DFT-HSE06 run on monoclinic Ga2O3, substitutional Pb impurity at the Ga site, charge 0, spin 1/2, on the Ga site with 6 O at a mean 2.00 Å, about Cs symmetry, nucleus: O with 2 Ga at 1.83 to 1.93 Å and 1 Pb at 2.20 Å, 2.2 Å from the atom with the most spin, mean of 2 alike (remark: this charge is never the stable one) finished: Np↑ − Np↓ in the atom's PAW sphere = 0.121 electrons
DFT-HSE06 run on baddeleyite (ZrO2), substitutional Ru impurity at the Zr site, charge -1, spin 1/2, about C1 symmetry, nucleus: O with 3 Zr at 2.09 to 2.15 Å, 2.72 Å from the atom with the most spin finished: Np↑ − Np↓ in the atom's PAW sphere = 0.027 electrons
DFT-HSE06 run on w-AlN, Y-B pair (Y_Al–B_Al), charge -1, spin 1/2, about Cs symmetry, nucleus: N with 4 Al at 1.85 to 1.89 Å, 2.98 Å from the atom with the most spin finished: Np↑ − Np↓ in the atom's PAW sphere = 0.022 electrons
DFT-HSE06 run on anatase (TiO2), N-Al pair (N_O–Al_Ti), charge +1, spin 1/2, about Cs symmetry, nucleus: O with 1 N at 1.33 Å and 2 Ti at 2.02 to 2.16 Å, 1.33 Å from the atom with the most spin finished: Np↑ − Np↓ in the atom's PAW sphere = 0.242 electrons
DFT-HSE06 run on corundum (Al2O3), substitutional Na impurity at the Al site, charge 0, spin 1, about C1 symmetry, nucleus: O with 4 Al at 1.87 to 2.04 Å, 2.17 Å from the atom with the most spin finished: Np↑ − Np↓ in the atom's PAW sphere = 0.261 electrons
DFT-HSE06 run on cubic Y2O3 [Ia-3], Ge-F pair (Ge_Y–F_O), charge -1, spin 1/2, on the Y site with 6 O at a mean 2.28 Å, about C1 symmetry, nucleus: O with 3 Y at 2.18 to 2.20 Å, 3.18 Å from the atom with the most spin finished: Np↑ − Np↓ in the atom's PAW sphere = 0.013 electrons
DFT-HSE06 run on low quartz (SiO2), Zr-P pair (Zr_Si–P_Si), charge 0, spin 1/2, about C1 symmetry, nucleus: O with 1 Si at 1.63 Å, 1 P at 1.73 Å and 1 Zr at 2.76 Å, 1.73 Å from the atom with the most spin (remark: this charge is never the stable one) finished: Np↑ − Np↓ in the atom's PAW sphere = 0.128 electrons
DFT-HSE06 run on wurtzite GaN [P63mc], substitutional Mo impurity at the Ga site, charge +1, spin 1, about C3v symmetry, nucleus: N with 3 Ga at 1.98 Å and 1 Mo at 2.02 Å, 2.02 Å from the atom with the most spin finished: Np↑ − Np↓ in the atom's PAW sphere = 0.017 electrons